First-principles data

[rev-vdW-DF2] the reaction Hf(NH)F3* → Hf(NH)F2* + F* on Hf/N-terminated HfN(100): Hf-F distance in the transition state (breaking bond) = 3.58 Å, magnitude of the transition state's imaginary frequency (rigid slab) = 79 cm-1, net Bader charge on the adsorbate in the transition state = -1.36 e, zero-point correction to the forward barrier = -0.02 eV